First-principles data

Ba$_{2}$Fe$_{2}$OS$_{2}$F$_{2}$ in I4/mmm | DFT-HSE06 | electronic permittivity: 4.38 | refractive index: 2.09 | birefringence: 0.207 | reflectance below the gap: 0.125 | electronic polarisability: 20.5 Å³ per formula unit
monoclinic strontium cadmium tungsten oxide (Sr2CdWO6) in P2_1/c, No. 14 | DFT-HSE06 | electronic permittivity: 4.10 | refractive index: 2.02 | birefringence: 0.015 | reflectance below the gap: 0.115 | electronic polarisability: 16.6 Å³ per formula unit
InAlP$_{2}$Se$_{8}$ in P222 | r2SCAN and r2SCAN+rVV10 | electronic permittivity: 5.07 | ionic permittivity: 1.57 | refractive index: 2.25 | birefringence: 0.064 | reflectance below the gap: 0.148 | electronic polarisability: 49.4 Å³ per formula unit
urusovite (CuAlO(AsO$_{4}$)) | DFT-HSE06 | electronic permittivity: 2.88 | refractive index: 1.70 | birefringence: 0.091 | reflectance below the gap: 0.067 | electronic polarisability: 9.56 Å³ per formula unit [experiment: refractive index = 1.672 (at 589 nm, least principal value)]
monoclinic FeNbO$_{4}$ in P2/c | DFT-HSE06 | electronic permittivity: 5.56 | refractive index: 2.36 | birefringence: 0.146 | reflectance below the gap: 0.164 | electronic polarisability: 9.45 Å³ per formula unit
CaNi$_{2}$(PO$_{4}$)$_{2}$ in C2/c | DFT-HSE06 | electronic permittivity: 2.94 | refractive index: 1.72 | birefringence: 0.023 | reflectance below the gap: 0.069 | electronic polarisability: 14.4 Å³ per formula unit
Cs$_{2}$GeCl$_{6}$ in Fm-3m | r2SCAN and r2SCAN+rVV10 | electronic permittivity: 2.89 | ionic permittivity: 2.09 | refractive index: 1.70 | birefringence: 0.000 | reflectance below the gap: 0.067 | electronic polarisability: 24.1 Å³ per formula unit [experiment: refractive index = 1.68 (I1_1, at 589 nm)]
Sr6Co3ScO12 in P1 | DFT-HSE06 | electronic permittivity: 4.32 | refractive index: 2.08 | birefringence: 0.253 | reflectance below the gap: 0.123 | electronic polarisability: 35.4 Å³ per formula unit
Ba$_{2}$GeTe$_{2}$S$_{2}$ in P2$_{1}$/m | r2SCAN and r2SCAN+rVV10 | electronic permittivity: 5.97 | ionic permittivity: 5.37 | refractive index: 2.44 | birefringence: 0.182 | reflectance below the gap: 0.176 | electronic polarisability: 33.2 Å³ per formula unit
MnGeF$_{6}$ in Fm-3m | DFT-HSE06 | electronic permittivity: 1.97 | refractive index: 1.40 | birefringence: 0.000 | reflectance below the gap: 0.028 | electronic polarisability: 6.95 Å³ per formula unit
Mg$_{2}$SeS in P-4m2 | DFT-HSE06 | electronic permittivity: 4.01 | refractive index: 2.00 | birefringence: 0.001 | reflectance below the gap: 0.111 | electronic polarisability: 11.7 Å³ per formula unit
KUSi$_{2}$O$_{7}$ in P4/mbm | DFT-HSE06 | electronic permittivity: 2.85 | refractive index: 1.69 | birefringence: 0.089 | reflectance below the gap: 0.065 | electronic polarisability: 15.9 Å³ per formula unit
SrBi2O4 in R-3m | r2SCAN and r2SCAN+rVV10 | electronic permittivity: 4.51 | ionic permittivity: 5.90 | refractive index: 2.12 | birefringence: 0.227 | reflectance below the gap: 0.129 | electronic polarisability: 17.2 Å³ per formula unit
Sc2AlF9 in P-3m1 | DFT-HSE06 | electronic permittivity: 1.96 | refractive index: 1.40 | birefringence: 0.001 | reflectance below the gap: 0.028 | electronic polarisability: 10.2 Å³ per formula unit
matlockite-type BaClF | DFT-HSE06 | electronic permittivity: 2.76 | refractive index: 1.66 | birefringence: 0.013 | reflectance below the gap: 0.062 | electronic polarisability: 6.19 Å³ per formula unit [experiment: refractive index = 1.64 (tetragonal, single value)]
Na2S4O6·2H2O in C2 | DFT-r2SCAN | electronic permittivity: 2.54 | ionic permittivity: 2.34 | refractive index: 1.59 | birefringence: 0.137 | reflectance below the gap: 0.052 | electronic polarisability: 19.4 Å³ per formula unit
Na$_{2}$BaPbO$_{4}$ in I-42m | DFT-HSE06 | electronic permittivity: 3.49 | refractive index: 1.87 | birefringence: 0.008 | reflectance below the gap: 0.091 | electronic polarisability: 14.3 Å³ per formula unit
MgIn2S4 in Fd-3m | DFT-HSE06 | electronic permittivity: 5.49 | refractive index: 2.34 | birefringence: 0.000 | reflectance below the gap: 0.161 | electronic polarisability: 22.5 Å³ per formula unit
CsAs$_{3}$O$_{8}$ in C2/c | DFT-r2SCAN | electronic permittivity: 3.04 | ionic permittivity: 5.38 | refractive index: 1.74 | birefringence: 0.045 | reflectance below the gap: 0.073 | electronic polarisability: 17.1 Å³ per formula unit
BiCdSe$_{2}$I in C2/m | DFT-HSE06 | electronic permittivity: 9.09 | refractive index: 3.01 | birefringence: 0.478 | reflectance below the gap: 0.252 | electronic polarisability: 25.4 Å³ per formula unit
IrSb$_{3}$ in Im-3 | DFT-r2SCAN | electronic permittivity: 19.5 | ionic permittivity: 5.64 | refractive index: 4.42 | birefringence: 0.000 | reflectance below the gap: 0.398 | electronic polarisability: 20.8 Å³ per formula unit
Mn3Cr(PO4)4 in Pm | DFT-HSE06 | electronic permittivity: 3.54 | refractive index: 1.88 | birefringence: 0.130 | reflectance below the gap: 0.094 | electronic polarisability: 29.5 Å³ per formula unit
MgMoO$_{4}$·H$_{2}$O in P-1 | DFT-HSE06 | electronic permittivity: 2.77 | refractive index: 1.67 | birefringence: 0.043 | reflectance below the gap: 0.062 | electronic polarisability: 9.39 Å³ per formula unit
MgZrIrAl in F-43m | DFT-HSE06 | electronic permittivity: 16.5 | refractive index: 4.06 | birefringence: 0.000 | reflectance below the gap: 0.365 | electronic polarisability: 13.2 Å³ per formula unit
α-Ce(SO$_{4}$)$_{2}$·4H$_{2}$O | DFT-HSE06 | electronic permittivity: 3.01 | refractive index: 1.74 | birefringence: 0.182 | reflectance below the gap: 0.072 | electronic polarisability: 21.5 Å³ per formula unit [experiment: Ce(SO4)2(H2O)4 (phase not stated): refractive index = 1.784 (at 589 nm, greatest principal value)]
Sm$_{2}$O$_{2}$Te in I4/mmm | DFT-HSE06 | electronic permittivity: 6.11 | refractive index: 2.47 | birefringence: 0.272 | reflectance below the gap: 0.180 | electronic polarisability: 15.4 Å³ per formula unit
BaGeTeO$_{6}$ in P-6c2 | DFT-r2SCAN | electronic permittivity: 3.26 | ionic permittivity: 5.78 | refractive index: 1.80 | birefringence: 0.109 | reflectance below the gap: 0.082 | electronic polarisability: 13.5 Å³ per formula unit
ZnCoGeO$_{4}$ in P4$_{1}$22 | r2SCAN+U and HSE06 | electronic permittivity: 3.82 | ionic permittivity: 6.30 | refractive index: 1.95 | birefringence: 0.002 | reflectance below the gap: 0.104 | electronic polarisability: 8.40 Å³ per formula unit
Cu$_{2}$ZnSiTe$_{2}$Se$_{2}$ in C2 | DFT-r2SCAN | electronic permittivity: 9.77 | ionic permittivity: 2.11 | refractive index: 3.13 | birefringence: 0.148 | reflectance below the gap: 0.265 | electronic polarisability: 33.8 Å³ per formula unit
Ruddlesden-Popper Sr$_{3}$Mn$_{2}$O$_{7}$ | DFT-HSE06 | electronic permittivity: 5.67 | refractive index: 2.38 | birefringence: 0.096 | reflectance below the gap: 0.167 | electronic polarisability: 21.0 Å³ per formula unit
ZnTiF6 in Fm-3m | DFT-r2SCAN (remark: has imaginary modes) | electronic permittivity: 2.37 | refractive index: 1.54 | birefringence: 0.000 | reflectance below the gap: 0.045 | electronic polarisability: 8.71 Å³ per formula unit | highest polar longitudinal frequency: 722 cm-1
SrGeOS$_{2}$ in P2$_{1}$2$_{1}$2$_{1}$ | DFT-HSE06 | electronic permittivity: 3.80 | refractive index: 1.95 | birefringence: 0.122 | reflectance below the gap: 0.104 | electronic polarisability: 13.4 Å³ per formula unit